DFT results

According to hybrid DFT (HSE06), polar orthorhombic (Pca21) Hf0.5Zr0.5O2 with Co on 9.38% of the cation sites and compensating vacancies on 4.69% of the O sites (stress-free, one quasi-random Zr15Hf14Co3O61 cell) (remark: not checked against measurements) has a mean optical dielectric constant of 4.47. According to hybrid DFT (HSE06), tetragonal (P42/nmc) ZrO2 with Si on 12.5% of the cation sites, with the dopants filling adjacent cation planes in turn, normal to the polar phase's a axis (stress-free, Zr28Si4O64 cell) (remark: not checked against measurements; the tetragonal cell is distorted, and is tetragonal only on average) has a mean optical dielectric constant of 4.49. According to DFT (r2SCAN), tetragonal (P42/nmc) Hf0.5Zr0.5O2 with Al on 3.12% of the cation sites and Ta on 3.12% of the cation sites (stress-free, one quasi-random Hf15Zr15AlTaO64 cell) (remark: not checked against measurements; the tetragonal cell is distorted, and is tetragonal only on average; the cell is held, and may deform if free) has a mean optical dielectric constant of 4.86. At the DFT-PBEsol level, monoclinic (P21/c) ZrO2 with Al on 6.25% of the cation sites, Sc on 6.25% of the cation sites and compensating vacancies on 3.12% of the O sites (stress-free, one quasi-random Zr28Al2Sc2O62 cell) (remark: not checked against measurements) shows a mean optical dielectric constant of 5.12. At the DFT (r2SCAN) level, polar o-HfO2 co-doped on the cation sublattice with In (12.5%) and Nb (12.5%) (zero pressure, one Hf24In4Nb4O64 SQS) (remark: not checked against measurements) shows a mean optical dielectric constant of 4.90. At the DFT (r2SCAN) level, tetragonal (P42/nmc) ZrO2 with Er on 18.8% of the cation sites and compensating vacancies on 4.69% of the O sites (stress-free, one quasi-random Zr26Er6O61 cell) (remark: not checked against measurements; the tetragonal cell is distorted, and is tetragonal only on average; nearer to cubic than to tetragonal) shows a mean optical dielectric constant of 4.85. According to DFT (r2SCAN), Hf0.5Zr0.5O2, tetragonal, S.G. P42/nmc, cation sites 12.5% Sc and 12.5% Ta (zero pressure, one Hf12Zr12Sc4Ta4O64 SQS) (remark: not checked against measurements; the tetragonal cell is distorted, and is tetragonal only on average) has a mean optical dielectric constant of 4.88. At the DFT (LDA) level, Ba-doped, O-deficient tetragonal HfO2 (P42/nmc) with Ba on 3.12% of cation sites and compensating vacancies on 1.56% of O sites (epitaxially strained to the (111) plane of the polar phase at -2% biaxial strain, in its own lowest-energy orientation, single Hf31BaO63 SQS) (remark: not checked against measurements; the tetragonal cell is distorted, and is tetragonal only on average) shows a mean optical dielectric constant of 5.16. At the hybrid DFT (HSE06) level, the P21/c monoclinic phase of HfO2 with Al dopants on 6.25% of cation sites and Nb co-dopants on 6.25% (zero pressure, one Hf28Al2Nb2O64 SQS) (remark: not checked against measurements) shows a mean optical dielectric constant of 4.31. At the hybrid DFT (HSE06) level, Hf0.5Zr0.5O2, tetragonal, S.G. P42/nmc, cation sites 3.12% In and 3.12% Ta (zero pressure, one Hf15Zr15InTaO64 SQS) (remark: not checked against measurements; the cell is held, and may deform if free) shows a mean optical dielectric constant of 4.60. At the DFT-PBEsol level, Ba-doped, O-deficient tetragonal Hf0.5Zr0.5O2 (P42/nmc) with Ba on 3.12% of cation sites and compensating vacancies on 1.56% of O sites (epitaxially strained to the (111) plane of the polar phase at +2% biaxial strain, in its own lowest-energy orientation, single Zr16Hf15BaO63 SQS) (remark: not checked against measurements; the tetragonal cell is distorted, and is tetragonal only on average) shows a mean optical dielectric constant of 5.30. At the DFT-PBEsol level, Sr-substituted m-phase ZrO2 (P21/c) with a Sr cation fraction of 6.25% and a compensating O-vacancy fraction of 3.12% (zero pressure, one Zr30Sr2O62 SQS) (remark: not checked against measurements) shows a mean optical dielectric constant of 5.15. At the DFT (r2SCAN) level, tetragonal (P42/nmc) HfO2 with Al on 6.25% of the cation sites and Ta on 6.25% of the cation sites (stress-free, one quasi-random Hf28Al2Ta2O64 cell) (remark: not checked against measurements; the tetragonal cell is distorted, and is tetragonal only on average) shows a mean optical dielectric constant of 4.60. According to DFT-PBEsol, t-ZrO2 (space group P42/nmc) co-doped with 12.5% Gd and 6.25% Ce on cation sites plus 3.12% compensating V_O per O site (zero pressure, one Zr26Gd4Ce2O62 SQS) (remark: not checked against measurements; the tetragonal cell is distorted, and is tetragonal only on average) has a mean optical dielectric constant of 5.56. According to r2SCAN+rVV10, polar o-ZrO2 with 18.8% of the cations replaced by Yb and 4.69% of the O sites left vacant as compensation (zero pressure, one Zr26Yb6O61 SQS) (remark: not checked against measurements; the polar phase is strongly distorted) has a mean optical dielectric constant of 4.81. According to DFT (LDA), HfO2, tetragonal, S.G. P42/nmc, cation sites 9.38% La and 9.38% P (zero pressure, one Hf26La3P3O64 SQS) (remark: not checked against measurements; the tetragonal cell is distorted, and is tetragonal only on average) has a mean optical dielectric constant of 4.92. According to DFT (LDA), polar orthorhombic (Pca21) HfO2 with La on 12.5% of the cation sites, Ti on 6.25% of the cation sites and compensating vacancies on 3.12% of the O sites (stress-free, one quasi-random Hf26La4Ti2O62 cell) (remark: not checked against measurements; the polar phase is strongly distorted) has a mean optical dielectric constant of 5.20. At the r2SCAN+rVV10 level, anion-doped polar o-HfO2 with 9.38% of the anion sites occupied by N and 4.69% of the O sites vacant as charge compensation (Hf32O55N6 supercell, zero stress) (remark: not checked against measurements) shows a mean optical dielectric constant of 4.97. According to DFT (LDA), Ga-doped, O-deficient tetragonal Hf0.5Zr0.5O2 (P42/nmc) with Ga on 12.5% of cation sites and compensating vacancies on 3.12% of O sites (epitaxially strained to the (111) plane of the polar phase at 0% biaxial strain, in its own lowest-energy orientation, single Hf14Zr14Ga4O62 SQS) (remark: not checked against measurements; the tetragonal cell is distorted, and is tetragonal only on average) has a mean optical dielectric constant of 5.19. At the r2SCAN+rVV10 level, t-Hf0.5Zr0.5O2 (space group P42/nmc) co-doped with 6.25% Gd and 6.25% Sc on cation sites plus 3.12% compensating V_O per O site (zero pressure, one Hf14Zr14Gd2Sc2O62 SQS) (remark: not checked against measurements; the tetragonal cell is distorted, and is tetragonal only on average) shows a mean optical dielectric constant of 4.84. According to DFT-PBEsol, tetragonal Hf0.5Zr0.5O2 (P42/nmc) (zero pressure, one Hf16Zr16O64 SQS) (remark: not checked against measurements) has a mean optical dielectric constant of 5.39. At the r2SCAN+rVV10 level, t-ZrO2 (space group P42/nmc) co-doped with 6.25% Gd and 3.12% Ce on cation sites plus 1.56% compensating V_O per O site (zero pressure, one Zr29Gd2CeO63 SQS) (remark: not checked against measurements) shows a mean optical dielectric constant of 5.11. At the r2SCAN+rVV10 level, tetragonal (P42/nmc) ZrO2 with La on 3.12% of the cation sites, Gd on 3.12% of the cation sites and compensating vacancies on 1.56% of the O sites (stress-free, one quasi-random Zr30LaGdO63 cell) (remark: not checked against measurements) shows a mean optical dielectric constant of 5.05. According to DFT (r2SCAN), tetragonal (P42/nmc) ZrO2 with Gd on 12.5% of the cation sites and compensating vacancies on 3.12% of the O sites (clamped to the polar phase's (111) plane at 0% biaxial strain, in its own lowest orientation, one quasi-random Zr28Gd4O62 cell) (remark: not checked against measurements; the tetragonal cell is distorted, and is tetragonal only on average) has a mean optical dielectric constant of 4.93.